DFT results

With r2SCAN, we obtain for an Ag–S defect pair (Ag_Zn–S_O) in wurtzite ZnO (P6_3mc, No. 186) (net charge -1 e) a Bader atomic charge at a single Zn site (distance to defect centre: 3.8 Å) of 1.26 e, a Bader atomic charge at a single Zn site (distance to defect centre: 3.9 Å) of 1.26 e, a mean QTAIM charge q(O) of 2 atoms 4.4 Å from the centre of the defect of -1.27 e, a Bader atomic charge at a single O site (distance to defect centre: 5.0 Å) of -1.28 e and a Bader atomic charge at a single O site (distance to defect centre: 5.3 Å) of -1.28 e.

With r2SCAN, we obtain for a Rh-on-Ga substitution in Ga1 In1 O4 Zn1 (P2/m, No. 10) (Ga and Zn ordered in rows, charge +2, atom: Zn with 5 O at 1.95 to 2.27 Å, 3.4 Å from the defect) a ground-state Bader charge of Zn of 1.35 e and a Δq_Bader(Zn) relative to the pristine bulk of 0.02 e.